DFT results

DFT (r2SCAN) gives CsRbNa2Ti2O6 in Amm2 a mean electronic dielectric constant ε∞ of 3.311 and a mean long-wavelength refractive index of 1.819.

DFT (LDA) gives Ga7P2Bi2Sb3 in R3m (remark: doubtful: it includes the strain energy of another functional's geometry) a formation energy from the elements of -0.07 eV/atom.

GFN1-xTB (tight binding) predicts that Pb4SSe2Te in P4/mmm has a compression modulus of 99 GPa.

PET-OMAD-S (machine-learned potential) gives ZrNiSi4 in R-3m a Hill-averaged shear modulus GH of 69.33 GPa, an E_Hill of 177.0 GPa, an elastic stiffness coefficient c11 of 202.9 GPa, an elastic stiffness coefficient c12 of 97.19 GPa, an elastic stiffness coefficient c13 of 79.82 GPa and an elastic stiffness coefficient c33 of 275.9 GPa.